Within HISS, the (11-20) facet of rhombohedral ZnInAsSe (R3m) (16.7 Å film) is found to have a calculated smallest direct gap of 1.846 eV. Within HSE06, Bi substituting for Cd in Cd2HgO3 (R-3m) (1 in 8) is found to have a calculated widest gap near the Fermi level of 1.301 eV and a calculated gap between filled and empty levels of 0.000 eV. Within rev-vdW-DF2, the (1 0 0) facet of monoclinic CsCdInP2 (C2/m) (6.8 Å film) is found to have a calculated smallest direct gap of 0.798 eV. Rb4InGa5 (Imm2) was studied in SCAN+rVV10 (remark: doubtful: it includes the strain energy of another functional's geometry), where its formation energy equals -0.21 eV/atom. A thin (010)-oriented layer of TaRu (about 10 Å thick, with Co for the outermost Ru) was studied in HSE12s (remark: doubtful), where its work function equals 5.00 eV. A neutral aluminum antisite on the silver site (12-fold site) in hexagonal Ag2Al (P-62m) (27-atom cell, Al-rich) was studied in PET-OMAD-S (machine-learned potential), where its formation energy equals 0.19 eV. Ga substituting for Si (site 6 of 7) in SiGe (P1) (1 in 14) was studied in PET-OMAD-S (machine-learned potential), where its substitution energy equals 0.13 eV. The (1 1 0) facet of cubic Mn3Co (Fm-3m) (4.0 Å film) was studied in r2SCAN, where its work function equals 3.96 eV. The neutral selenium vacancy (next to 1 Pd and 2 Sn) in monoclinic PdSnSe4 (C2/m) (36-atom cell, from the pure elements) was studied in optB88-vdW (remark: doubtful: it includes the strain energy of another functional's geometry), where its formation energy equals 1.34 eV. Within PBEsol, the (1 0 0) facet of tetragonal Ba2As (I4/mmm) (7.4 Å film) is found to have a density of states within about 0.2 eV of the Fermi level of 0.668 states/eV per atom. tetragonal Cs2Rb2Na4SeS3 (I4mm) was studied in HSE06, where its formation energy equals -1.15 eV/atom. The (1 1 0) facet of tetragonal CaSn2S3 (I4/mmm) (5.7 Å film) was studied in optB88-vdW, where its surface energy equals 0.37 J/m2. A neutral native strontium interstitial in tetragonal SrPtAl6 (P4/mmm) (32-atom cell, from the pure elements) was studied in PET-OMat-S (machine-learned potential), where its formation energy equals 2.22 eV. The (1 0 0) facet of tetragonal MgPd8 (I4/mmm) (12.4 Å film) was studied in HSE06, where its density of states within about 0.2 eV of the Fermi level equals 0.854 states/eV per atom. The (1 0 0) facet of tetragonal ScCuOS (P4/nmm) (3.6 Å film) was studied in r2SCAN+D3(BJ)-ATM, where its electron affinity equals 3.18 eV. A neutral copper antisite on the zirconium site in cubic ZrTiMoCu (F-43m) (32-atom cell, from the pure elements) was studied in r2SCAN+rVV10, where its formation energy equals 1.37 eV. Within LDA, germanium substituting for antimony (4-fold site) in orthorhombic Ca2IrNi4Sb3 (C222) (1 in 9) (remark: doubtful: it includes the strain energy of another functional's geometry) is found to have a substitution energy of -0.24 eV. rhombohedral CeLuGa2O6 (R32) was studied in SevenNet-l3i5 (machine-learned potential), where its formation energy equals -2.59 eV/atom. A thin (100)-oriented layer of TlCu3Se2 (about 14 Å thick, with S for the outermost Se) was studied in optPBE-vdW, where its electron affinity equals 3.90 eV. The (1 0 0) facet of tetragonal NaAcPb2S4 (I4/mmm) (11.8 Å film) was studied in BEEF-vdW, where its electron affinity equals 2.81 eV. Within PBEsol, the (0 1 0) facet of monoclinic BeZnS2 (Cm) (7.2 Å film) is found to have an electron affinity of 3.31 eV. Manganese substituting for magnesium in tetragonal MgRu2Ge2 (I4/mmm) (1 in 5) was studied in PBEsol, where its density of states within about 0.4 eV of the Fermi level equals 0.413 states/eV per atom, its spin polarisation near the Fermi level equals -10.03 %, its net spin moment of the cell equals 4.835 μB and its largest spin moment on one atom equals 4.394 μB. Within LDA, tetragonal CaCu4Si3 (P4/mmm) is found to have a density of states within about 0.4 eV of the Fermi level of 0.364 states/eV per atom. Sr3Pd2Sn3 (C2/m) was studied in PET-MAD-S 1.6 (machine-learned potential), where its volume equals 28.2 Å³/atom. Within r2SCAN, the (11-20) facet of hexagonal Ag3Al (P-6m2) (4.3 Å film) is found to have a work function of 4.48 eV. The (11-20) facet of trigonal CsScCdCl6 (P312) (13.3 Å film) was studied in r2SCAN, where its ionization potential equals 7.56 eV. The (1 0 1) facet of tetragonal Y3CuZn2 (P4/mmm) (9.9 Å film) was studied in HISS, where its calculated band gap equals 0.00 eV. Within PBEsol, Hf3CoGe2 (Pnma) is found to have a volume of 17.3 Å³/atom. Within PET-MAD-S 1.6+D3(BJ) (machine-learned potential), the neutral palladium vacancy (site 3 of 5) in tetragonal PtPd12Sn3 (P4/mmm) (32-atom cell, from the pure elements) is found to have a formation energy of 1.27 eV. Within HSE06, the neutral phosphorus vacancy (site 3 of 6) in rhombohedral In6AlP6Sb (R3m) (42-atom cell) is found to have a calculated gap between filled and empty levels of 0.000 eV. Within LDA, CaSi3 (I4/mmm) is found to have a density of states within about 0.4 eV of the Fermi level of 0.338 states/eV per atom. monoclinic Sc3Hf2ZrN6 (C2/m) was studied in r2SCAN+SOC, where its density of states within about 0.4 eV of the Fermi level equals 0.224 states/eV per atom.